Computed values

| crystal | space group | system | method | remark | result |
|---|---|---|---|---|---|
| TaN | P-6m2 | dissolved Bi, rich limits set by the pure elements or spontaneous vacancies, ignoring other compounds | optB86b-vdW on r2SCAN geometries | the same calculation in r2SCAN missed its lab check; this route is in doubt | equilibrium activation energy of diffusion by Ta vacancies, from its most stable site (Ta-rich) 6.66 eV; equilibrium activation energy of diffusion by N vacancies, from its most stable site (Ta-rich) 10.20 eV; equilibrium activation energy of diffusion by Ta vacancies, from its most stable site (N-rich) 4.00 eV; equilibrium activation energy of diffusion by N vacancies, from its most stable site (N-rich) 18.20 eV |
| Ta<sub>2</sub>C | P-3m1, No. 164 | Ga impurity, rich limits from the elemental reference phases or the onset of spontaneous vacancy formation, neglecting secondary compound phases | RPBE on r2SCAN geometries | the same calculation in r2SCAN missed its lab check | equilibrium activation energy of diffusion by Ta vacancies, from its most stable site (Ta-rich) 7.93 eV; equilibrium activation energy of diffusion by Ta vacancies, from its most stable site (C-rich) 6.94 eV |
| Ta<sub>2</sub>N | P-31m, No. 162 | Sc impurity, rich limits from the elemental reference phases or the onset of spontaneous vacancy formation, neglecting secondary compound phases | r2SCAN | this method missed its lab check | equilibrium activation energy of diffusion by Ta vacancies, from its most stable site (Ta-rich) 6.30 eV; equilibrium activation energy of diffusion by Ta vacancies, from its most stable site (N-rich) 4.76 eV |